Calculated properties

According to HSE03, monoclinic Ti$_4$N$_4$SO (space group Cm) (remark: doubtful: it includes the strain energy of another functional's geometry) has an energy of mixing ΔE$_{mix}$ (reference states: Ti$_2$N$_2$O and Ti$_2$N$_2$S, both in space group Cmc21) of 4.102 meV/atom.